First-principles data

We ran MACE-MPA-0 (machine-learned potential) on the (100) surface of RuIr6 [C2/m] (8.5 Å film) and found that its surface energy is 3.1 J/m2.
When the (110) surface plane of Ta [Im$\bar{3}$m, No. 229] (4.6 Å film) is calculated with EAM (force field), the surface energy is 1.8 J/m2. Experiment gives Ta (bcc, Im-3m) a mean surface energy of 2.9 J/m² (value for 0 K).